Simulation summary

compound & symmetry & method & formation energy per atom [eV/atom] & experimental value \\
\hline
V3AlN & Cmcm & DFT (r2SCAN) & -0.73 & - \\
TlSnI3 (thallium tin triiodide) & Pnma, #62 & r²SCAN+rVV10 & -0.61 & - \\
monoclinic dysprosium oxide & - & DFT (r2SCAN) & -3.88 & Dy2O3 (cubic, Ia-3): formation enthalpy -1862.7 kJ/mol, or -3.8611 eV/atom (298 K) \\
YPd5Al2 & I4/mmm & DFT (r2SCAN) & -0.96 & - \\
PtRhF5 & C2/c & DFT (r2SCAN) & -1.49 & - \\
SrGeCl4 & P21, #4 & vdW-DF-cx & -1.81 & - \\
EuNiC2 & Amm2, #38 & DFT (r2SCAN) & -0.28 & - \\
ZrGa3 & I4/mmm, #139 & DFT (r2SCAN) & -0.51 & - \\